crystal & system & functional & remark & outward translational energy of desorbed SiCl₃ (estimated, 4.373 eV recoil) [eV] \\
\hline
H-passivated Si(100)-2×1 (one H on every dimer atom) after an uptake of 3.4 HCl/nm² & recoil ejection of SiCl3 from the surface, center-of-mass impulse on SiCl₃ along the outward normal, with its Si atom 1.19 Å below the highest atom and 1 Si-Si bond to the substrate, cell area 1.18 nm², T = 0 K & r2SCAN molecular dynamics & not checked against measurements & 0.12 \\